Sc3Ir2Ni in P-3m1, Pd substituting for Ir (site 2 of 3), 1 in 12 by r²SCAN → average DOS within approximately ±0.4 eV of the Fermi level 0.487 states/eV per atom
HfRuPdGa in I-4m2, neutral Ga vacancy, 32-atom cell by r2SCAN+SOC → average DOS within approximately ±0.4 eV of the Fermi level 0.368 states/eV per atom
NbW3S7Se in Cm, Sb dopant on a S site (site 4 of 7), site fraction 1/14 by r2SCAN-L → average DOS within approximately ±0.4 eV of the Fermi level 0.288 states/eV per atom
Sc2PN in P4/mmm by HSE06 → average DOS within approximately ±0.4 eV of the Fermi level 0.039 states/eV per atom
Mn2CoIn in F-43m, Zn dopant on a Co site, site fraction 1/8 by r²SCAN (remark: doubtful) → average DOS within approximately ±0.4 eV of the Fermi level 0.442 states/eV per atom, spin polarization P close to the Fermi level 16.05 %, net magnetic moment of the simulation cell (spin only) 12.63 Bohr magnetons, maximum site-projected spin moment 3.898 Bohr magnetons
Y3Au7Ga4 in P-1 by r2SCAN+SOC → average DOS within approximately ±0.4 eV of the Fermi level 0.447 states/eV per atom
PtNi2Si3 in R3m by r²SCAN → average DOS within approximately ±0.4 eV of the Fermi level 0.391 states/eV per atom
MgZrRuRh in P4mm, Sn substituting for Mg, 1 in 8 by HSE06 → average DOS within approximately ±0.4 eV of the Fermi level 0.307 states/eV per atom
karelianite (V2O3), Sn dopant on a vanadium site, site fraction 1/16 by r2SCAN+D3(BJ)-ATM → average DOS within approximately ±0.4 eV of the Fermi level 0.428 states/eV per atom, spin polarization P close to the Fermi level 99.50 %, net magnetic moment of the simulation cell (spin only) 31 Bohr magnetons, maximum site-projected spin moment 1.725 Bohr magnetons
SrAu11Cu in P-1 by HISS (remark: doubtful) → average DOS within approximately ±0.4 eV of the Fermi level 0.196 states/eV per atom
CaF2-type PtAl2, Li dopant on an Al site, site fraction 1/16 by LDA → average DOS within approximately ±0.4 eV of the Fermi level 0.395 states/eV per atom
Ti5NbIr6 in Immm by r²SCAN → average DOS within approximately ±0.4 eV of the Fermi level 0.571 states/eV per atom
Sc3NiZn2 in C2/m, Pd dopant on a Ni site, site fraction 1/4 by r2SCAN+rVV10 → average DOS within approximately ±0.4 eV of the Fermi level 0.657 states/eV per atom
TaPd in P4/nmm by r2SCAN+SOC → average DOS within approximately ±0.4 eV of the Fermi level 0.560 states/eV per atom
GaB5P6 in Cm, neutral Ga-on-B antisite (site 2 of 5), supercell size: 24 atoms by PBEsol → average DOS within approximately ±0.4 eV of the Fermi level 0.038 states/eV per atom
Sr2PdNi3Sn4 in P-4m2, neutral Sr vacancy defect, supercell size: 30 atoms by HSE03 → average DOS within approximately ±0.4 eV of the Fermi level 0.502 states/eV per atom